{"compound": "In3PAs2", "space_group": "Imm2", "method": "DFT-PBEsol", "remark": "without LO-TO splitting", "highest Γ-point phonon frequency [cm-1]": 306}
{"compound": "K2CaCdSb2", "space_group": "P-4m2, #115", "system": "Bi(Cd) defect, 1 of 4 replaced", "method": "SCAN0", "net spin magnetisation per cell [μB]": 1, "maximum spin magnetic moment on a single atom [μB]": 0.170}
{"compound": "Pt3Ag5", "space_group": "P4/mmm, #123", "method": "DFT-HSE06", "near-Fermi-level density of states (DOS, window half-width ≈ 0.2 eV) [states/eV per atom]": 0.521}
{"compound": "TaAu", "system": "(101) film, about 12 Å thick ({111} on the underlying cubic axes), with V for the outermost Ta", "method": "DFT-r2SCAN", "remark": "doubtful", "work function Φ [eV]": 4.4}
{"compound": "Pd3Sb2S2", "space_group": "I2_13, #199", "system": "Pd(Sb) (q = 0) defect, 28-atom supercell, referenced to the pure elements", "method": "DFT-r2SCAN", "remark": "doubtful: the cells may differ in a second way, such as a distortion that only some of them made, so their differences needn't come from the stated change", "ΔEf [eV]": 0.6}
{"compound": "Hf2TaNbC4", "space_group": "R-3m", "system": "neutral C interstitial, 32-atom cell", "method": "DFT-r2SCAN", "near-Fermi-level density of states (DOS, window half-width ≈ 0.4 eV) [states/eV per atom]": 0.254}
{"compound": "HfTi4N4", "space_group": "I4/m, #87", "system": "(001) surface plane, 4.2-Å-thick slab", "method": "DFT-PBEsol", "work function Φ [eV]": 2.8}
{"compound": "CuSO4", "space_group": "P2_1/m, #11", "system": "ultrathin sheet, 2 layers thick", "method": "rVV10", "remark": "not the ground state", "magnetic moment per atom [μB per atom]": 0.2}
{"compound": "Sr2BiI", "space_group": "R-3m", "system": "(11-20) surface, 7.3 Å film", "method": "DFT-PBEsol", "surface formation energy [J/m^2]": 0.6}
{"compound": "W2Pd3Pt3", "space_group": "C222, #21", "method": "HSE03", "calculated band gap [eV]": 0.0}
{"compound": "CrHfCN", "space_group": "Cm", "system": "neutral C vacancy, 32-atom cell", "method": "mBEEF", "remark": "doubtful", "net spin magnetisation per cell [μB]": 0.250, "maximum spin magnetic moment on a single atom [μB]": 3.016}
{"compound": "Sb5As3Se12", "space_group": "Pm, #6", "method": "DFT (LDA)", "remark": "doubtful: it includes the strain energy of another functional's geometry", "formation energy [eV atom⁻¹]": -0.2}
{"compound": "La4In2O", "space_group": "I4/mmm, #139", "system": "Vac(La) (q = 0) defect (next to 2 O), calculated in a cell of 35 atoms", "method": "DFT-PBEsol", "near-Fermi-level density of states (DOS, window half-width ≈ 0.4 eV) [states/eV per atom]": 0.969}
{"compound": "Na2PtTe2", "space_group": "Cmc21", "system": "(100) surface, 7.8 Å film", "method": "DFT-r2SCAN", "E_vac − E_CBM [eV]": 3.4}
{"compound": "SrAg2InGa", "space_group": "Imm2, #44", "system": "(010) surface plane, 6.7-Å-thick slab", "method": "DFT-HSE06", "near-Fermi-level density of states (DOS, window half-width ≈ 0.2 eV) [states/eV per atom]": 0.357}
{"compound": "Ge3Se2Te", "space_group": "P3m1, #156", "system": "P(Se) defect (site 2 of 2), 1 of 8 replaced", "method": "MACE-MPA-0 (machine-learned potential)", "remark": "doubtful: it includes the strain energy of another functional's geometry", "energy of substitution [eV]": 0.9}